First-principles data

K8Pr6Se3S12 (P2)
functional: r2SCAN+rVV10 with independent particles and HSE06's gap, where absorption reaches 1 per μm
remark: by direct transitions alone, 0.28 eV above the indirect gap
absorption onset (α = 1 μm⁻¹): 1.92 eV

2H β-GaSe
functional: r2SCAN with independent particles and HSE06's gap, where absorption reaches 1 per μm
remark: by direct transitions alone, 0.37 eV above the indirect gap
absorption onset (α = 1 μm⁻¹): 2.03 eV

PbFCl-type ZrOS, gap: G0W0, wavelength: 193, thickness: 500
functional: r2SCAN with independent particles and G0W0's gap, where absorption reaches 1 per μm
remark: 0.77 eV above the gap
absorption onset (α = 1 μm⁻¹): 2.57 eV

Lu2Cu4O5 (P21/m)
functional: r2SCAN with independent particles and HSE06's gap, where absorption reaches 1 per μm
remark: 0.75 eV above the gap
absorption onset (α = 1 μm⁻¹): 2.80 eV

LaMgZnNbN4 (P1)
functional: r2SCAN with independent particles and HSE06's gap, where absorption reaches 1 per μm
remark: by direct transitions alone, 0.54 eV above the indirect gap
absorption onset (α = 1 μm⁻¹): 3.52 eV

orthorhombic GeS (Pnma)
functional: r2SCAN+D4 with independent particles and HSE06's gap, where absorption reaches 1 per μm
remark: 0.70 eV above the gap
absorption onset (α = 1 μm⁻¹): 2.41 eV

MgZnGe3Te5 (R3m)
functional: r2SCAN with independent particles and HSE06's gap, where absorption reaches 1 per μm
remark: by direct transitions alone, 0.07 eV above the indirect gap
absorption onset (α = 1 μm⁻¹): 1.46 eV

Rb3BaYZrSb4 (P1)
functional: an independent-particle absorption spectrum (r2SCAN, shifted to HSE06's gap)
absorption onset (α = 1 μm⁻¹): 1.34 eV
Δn(ω→0) in the IPA: 0.389
difference in optical absorption threshold between polarizations: 0.59 eV
n(0) (IPA): 2.66
high-frequency dielectric constant ε∞ in the independent-particle approximation: 7.09
photovoltaic efficiency limit for an absorber thickness of 100 nm: 22.3 %

Ta2V4O9 (P-3c1)
functional: r2SCAN+U with independent particles and r2SCAN+U's gap, where absorption reaches 1 per μm
remark: by direct transitions alone, 0.10 eV above the indirect gap
absorption onset (α = 1 μm⁻¹): 1.50 eV

RbTeO3 (I4mm), gap: HSE06, wavelength: 589, thickness: 500
functional: r2SCAN with independent particles and HSE06's gap, where absorption reaches 1 per μm
remark: by direct transitions alone, 1.43 eV above the indirect gap
absorption onset (α = 1 μm⁻¹): 2.58 eV

Pt5Hf4SnS20 (C2/m), gap: G0W0, wavelength: 1310, thickness: 500
functional: r2SCAN+rVV10 with independent particles and G0W0's gap, where absorption reaches 1 per μm
remark: by direct transitions alone, 0.27 eV above the indirect gap
absorption onset (α = 1 μm⁻¹): 2.31 eV

KHI2 (P21/c), gap: HSE06, wavelength: 589, thickness: 500
functional: r2SCAN with independent particles and HSE06's gap, where absorption reaches 1 per μm
absorption onset (α = 1 μm⁻¹): 4.78 eV